{"formula": "first TS of aqueous acid hydrolysis involving H3O⁺ that cleaves the Si-N bond of the silicon nitride model cluster Si(NHSiH3)(OH)2-NHSiH3", "case": "3 further explicit waters, etchant at 1 mol/L, associative path; at this point: Si-O forms", "xc": "B3LYP-D4/C-PCM", "internuclear distance of the scissile Si–N bond to the leaving group [Å]": 1.904, "∠(forming bond, bond to LG) [°]": 179}
{"formula": "second intermediate in the aqueous cleavage of the Si-N bond of Si(SiH3)2(NH2)-NHSiH3 (a cluster model of silicon-rich nitride) by HF with H3O⁺", "case": "3 further explicit waters, etchant at 1 mol/L, its parts already together, associative path; at this point: adduct", "xc": "B3LYP-D4/C-PCM", "internuclear distance of the scissile Si–N bond to the leaving group [Å]": 2.090, "internuclear separation R(Si–F) of the new bond [Å]": 1.736, "angle of the new bond relative to the bond to the leaving group [°]": 174}
{"formula": "the third transition state in the aqueous cleavage of the Si-N bond of Si(NH2)(OH)2-NH2 (a cluster model of silicon nitride) by HF with HCl", "case": "3 further explicit waters, etchant at 1 mol/L, its parts already together, associative path; at this point: 3 H transfers", "xc": "B3LYP-D4/C-PCM", "internuclear distance of the scissile Si–N bond to the leaving group [Å]": 1.962, "magnitude of the imaginary frequency ν‡ [1/cm]": 451}
{"formula": "an intermediate of the gas-phase ligand exchange Ti(N(CH3)2)4 + SiH2Cl2 → TiH(N(CH3)2)3 + SiHCl2N(CH3)2", "case": "singlet, with both the old and the new bonds", "xc": "ωB97X-D3(BJ)", "Si-N internuclear distance for the bond formed in going from reactants to products [Å]": 1.82, "bond order (Mayer) of the Si–N bond formed on going from reactants to products": 0.82}
{"formula": "second transition state for Si-N bond cleavage in the silicon nitride cluster model Si(OH)3-NHSiH3 by HF in water", "case": "1 further explicit water, etchant at 1 mol/L, associative path; at this point: Si-N breaks", "xc": "B3LYP-D4/C-PCM", "internuclear distance of the scissile Si–N bond to the leaving group [Å]": 2.734, "magnitude of the imaginary frequency ν‡ [1/cm]": 73}
{"formula": "third intermediate in the aqueous cleavage of the Si-N bond of SiF3-NHSi(OH)3 (a cluster model of silicon nitride) by water", "case": "3 further explicit waters, in pure water, associative path; at this point: adduct", "xc": "B3LYP-D4/C-PCM", "internuclear distance of the scissile Si–N bond to the leaving group [Å]": 2.007, "internuclear separation R(Si–O) of the new bond [Å]": 1.645, "angle of the new bond relative to the bond to the leaving group [°]": 92}
{"formula": "transition state 1 of the aqueous Si(NH2)3-NH2 + HF reaction (Si-N cleavage, silicon nitride cluster model)", "case": "2 further explicit waters, etchant at 1 mol/L, associative path; at this point: Si-F forms", "xc": "B3LYP-D4/C-PCM", "internuclear distance of the scissile Si–N bond to the leaving group [Å]": 1.732, "magnitude of the imaginary frequency ν‡ [1/cm]": 160, "length of the partially formed Si-F bond [Å]": 2.292, "∠(forming bond, bond to LG) [°]": 177}
{"formula": "the fourth transition state in the aqueous cleavage of the Si-N bond of SiF3-N(CH3)SiH3 (a cluster model of SiCN) by OH⁻", "case": "3 further explicit waters, etchant at 1 mol/L, associative path; at this point: Si-N breaks", "xc": "B3LYP-D4/C-PCM", "internuclear distance of the scissile Si–N bond to the leaving group [Å]": 2.287, "magnitude of the imaginary frequency ν‡ [1/cm]": 158}
{"formula": "gas-phase reaction Si(CH3)3(NHSi(CH3)3) + Si(NH2)(OSiH3)3 → Si(CH3)3(NH2) + Si(CH3)3(NHSi(OSiH3)3)", "case": "second reactant: a molecular model of an amino group on oxide; surface modeled: silicon oxynitride", "xc": "ωB97X-D3(BJ)", "length of the first reactant's silicon–nitrogen bond undergoing reaction [Å]": 1.73, "MBO(Si–N) for the reacting bond in the first reactant": 1.08, "Hirshfeld charge of the reaction-site Si atom in the first reactant [e]": 0.42, "second reactant's reacting Si–N bond length [Å]": 1.70, "MBO of the reacting Si–N bond in reactant 2": 1.31, "q_Hirshfeld(Si) at the reaction site in reactant 2 [e]": 0.58}
{"formula": "first transition state for cleavage of the Si–N bond in the SiCN cluster model Si(CH3)(OH)2-NHSiH3 by H2PO4⁻ in aqueous solution", "case": "3 further explicit waters, etchant at 1 mol/L, associative path; at this point: Si-O forms", "xc": "B3LYP-D4/C-PCM", "internuclear distance of the scissile Si–N bond to the leaving group [Å]": 1.909, "magnitude of the imaginary frequency ν‡ [1/cm]": 76, "length of the partially formed Si-O bond [Å]": 2.507, "∠(forming bond, bond to LG) [°]": 178}
{"formula": "gas-phase conversion of SiCl(NH2)3 to Si(NH2)4 via protonolysis by NH3 with release of HCl", "xc": "ωB97X-D3(BJ)", "Si-N bond length in the first product (bond formed by the reaction) [Å]": 1.72, "Mayer's bond order for the new silicon-nitrogen bond in the first-listed product": 1.18, "Hirshfeld stockholder charge on the first product's silicon atom [e]": 0.46, "H-Cl distance (new bond, second product) [Å]": 1.28, "MBO of the newly formed H–Cl bond in product 2": 0.99}